We ran r²SCAN, static, by perturbation theory on PH7ClF3 [P1] and found that its max. static d_eff (all polarizations parallel) is 4.42 pm/V and its static powder d_eff is 2.52 pm/V. We ran r²SCAN, static, by perturbation theory on Si2B3O6N [R32] and found that its max. static d_eff (all polarizations parallel) is 2.62 pm/V and its static powder d_eff is 1.81 pm/V. We ran r²SCAN, static, by perturbation theory on SiBO2N [Ima2] and found that its max. static d_eff (all polarizations parallel) is 3.07 pm/V and its static powder d_eff is 1.67 pm/V.